| Crystal | Space group | Case | Theory | Result |
|---|---|---|---|---|
| NiPtCoRu | P4mm | (110) facet, 7.4 Å film | GGA-PBEsol | net magnetization 0.3 μB/atom |
| CdZn₂Sb₂P₄ | P-42m | substitutional Ga impurity at the Cd site, 1 in 4 | GGA-PBE | density of states N(E) averaged over approximately EF ± 0.4 eV 0.237 states/eV per atom |